Calculated properties

Crystal & System & Method & Remark & ΔE$_{IS}$ vs. neutral site + H$_{2}$O(g) [eV] & ΔE$_{TS}$ vs. neutral site + H$_{2}$O(g) [eV] \\
\hline
non-defect Si-O bond near the interface of a-InGaZnO$_{4}$ covered by a-SiO$_{2}$ & 0.1 Å into the amorphous InGaZnO4 from interface 2, total charge 0, reaction: Si-O + H2O → Si-OH + H-O & RPBE & one path at one site in one model; not checked against measurements & 1.23 & 2.53 \\